{"formula": "MnFeNi6", "sg": "P4/mmm", "case": "-0.75% biaxial strain in the (001) plane", "xc": "PBE", "volume [Å³ per atom]": 11}